Computed values

- Mo-Ni compound MoNi₃ [Pmmn], (001)-oriented surface, 13.2 Å film: HSE06 hybrid DFT electron work function 4.4 eV
- Rb, (001) film, about 11 Å thick, with Cs for the outermost Rb: DFT-LDA electron work function 2.2 eV
- Hf-Ga-Bi compound Hf₆GaBi₂ [P6̄2m], (101̄0)-oriented surface, 13.1 Å film: r2SCAN+SOC electron work function 3.8 eV
- W-Al compound WAl, slab cut parallel to the (001) plane, about 12 Å thick ({100} on the underlying cubic axes), with Pt for the outermost Al: DFT (PBEsol) electron work function 5.2 eV
- Mg-Y-Au compound MgY₂Au, slab cut parallel to the (110) plane, about 8 Å thick, with Cu for the outermost Au: vdW-DF-cx electron work function 3.6 eV
- gadolinium boride (GdB₂), slab cut parallel to the (112̄0) plane, about 8 Å thick, with Y for the outermost Gd: r2SCAN meta-GGA electron work function 3.0 eV
- Ta-W-Ru compound Ta₅W₄Ru, slab cut parallel to the (110) plane, about 9 Å thick: r2SCAN meta-GGA electron work function 4.8 eV
- Mg5TiIr6 [Immm], (001) surface, 19.5 Å film: DFT (PBEsol) electron work function 4.2 eV
- calcium magnesium phosphide (CaMgP) [I4/mmm], (100)-oriented surface, 8.2 Å film: DFT-LDA (remark: doubtful) electron work function 3.3 eV
- ZrBi [P4/nmm], (001) surface, 18.8 Å film: HSE06 hybrid DFT electron work function 4.5 eV
- Ta3W3Mo [R3m], (11-20) surface, 6.8 Å film: r2SCAN meta-GGA electron work function 4.8 eV
- Ir-Rh-Ni-Al compound IrRh₂Ni₂Al₅ [P4/mmm], (110)-oriented surface, 4.2 Å film: r2SCAN meta-GGA electron work function 4.9 eV
- In-Bi compound InBi, slab cut parallel to the (010) plane, about 8 Å thick (on the ordered crystal's own axes), with Al for the outermost In: DFT (PBEsol) electron work function 4.1 eV
- Ba-Hf-Au-Ga compound BaHfAu₂Ga₂ [P6̄m2], (112̄0)-oriented surface, 6.7 Å film: HISS+SOC electron work function 3.4 eV
- Hf3Rh2PdGaAl2 [Amm2], (010) surface, 18.6 Å film: r2SCAN meta-GGA electron work function 4.2 eV
- cobalt gallium germanide (CoGaGe) [P4/nmm], (100)-oriented surface, 7.8 Å film: DFT (PBEsol) electron work function 4.8 eV
- Ca-Hf-Zn compound CaHf₄Zn₅ [P4/mmm], (101)-oriented surface, 13.0 Å film: r2SCAN-L electron work function 3.8 eV
- Ti-Ta-Mo compound TiTaMo₄ [Cmmm], (100)-oriented surface, 6.7 Å film: v2-sregTM electron work function 4.7 eV
- ZrTiSe₂Te₂, P substitutional on Te (site 4 of 4) in a sheet, 1 in 12: HSE06 hybrid DFT electron work function 5.4 eV
- aluminum bismuth oxide (AlBiO₄) [Cmmm], (100)-oriented surface, 13.0 Å film: vdW-DF3-opt2 electron work function 7.3 eV
- Nb2S [P4/nmm], (100) surface, 5.0 Å film: r2SCAN meta-GGA electron work function 3.8 eV
- Mg-In-Sn compound Mg₄In₄Sn [I4/mmm], (001)-oriented surface, 8.8 Å film: HSE06 hybrid DFT electron work function 3.9 eV
- Ge2Te2S [Cmc21], (100) surface, 5.8 Å film: DFT (PBEsol) electron work function 4.9 eV
- Ag-Cu compound Ag₃Cu [P4/mmm], (110)-oriented surface, 4.0 Å film: r2SCAN meta-GGA (remark: doubtful) electron work function 4.5 eV